compound & symmetry & system & functional & remark & result \\
\hline
In$_3$GaAs$_2$Sb$_2$ & R3m, no. 160 & -1% uniaxial strain along [11-20] & vdW-DF-cx & - & volume 30.7 Å³ per atom \\
hexagonal InGaO$_3$ & - & - & GGA-PBEsol & without LO-TO splitting & top optical phonon 648 cm⁻¹ \\
ordered AlP$_{0.5}$As$_{0.5}$ & Pmm2, no. 25 & - & PW91 & - & volume 22.1 Å³ per atom \\
Cs$_2$LiAsI$_6$ & P4/mmm, no. 123 & +1% biaxial strain in the (001) plane & PBE+D3(BJ) & - & density of states within about 0.2 eV of the Fermi level 0.369 states/eV per atom \\